First-principles data

Compound  Symmetry  Case  Theory  Remark  Result
Ni2Cu3  -  slab model of the (001) surface, t_film ≈ 13 Å, surface ∥ parent {110}_cubic, outermost Ni → Co  GGA-PBE  doubtful  DOS near E_F (about ±0.2 eV) 1.240 states/eV per atom; spin polarization around the Fermi energy -58.47 %
fcc copper(110)  -  5.0 Å slab  LDA (VWN)  doubtful  DOS near E_F (about ±0.2 eV) 0.357 states/eV per atom
tetragonal TiNiSi4(101)  P4/mmm  12.6 Å slab  GGA-PBEsol  -  DOS near E_F (about ±0.2 eV) 0.499 states/eV per atom
monoclinic Fe4Ni(100)  C2/m  5.8 Å slab  GGA-PBE  -  DOS near E_F (about ±0.2 eV) 1.256 states/eV per atom; spin polarization around the Fermi energy -74.70 %; largest local spin magnetic moment μ_spin 2.843 μ_B
TaSe2  P63/mmc  -  DFT-LDA  -  DOS near E_F (about ±0.2 eV) 0.793 states/eV per atom
orthorhombic CoNiAl2(001)  Cmcm  4.1 Å slab  GGA-PBE  -  DOS near E_F (about ±0.2 eV) 0.787 states/eV per atom; largest local spin magnetic moment μ_spin 0.000 μ_B
Au  Fm-3m  (001) surface, 4.1 Å film  optB88-vdW  -  DOS near E_F (about ±0.2 eV) 0.387 states/eV per atom
orthorhombic TiTaAl4(010)  Amm2  3.9 Å slab  DFT-LDA  -  DOS near E_F (about ±0.2 eV) 0.736 states/eV per atom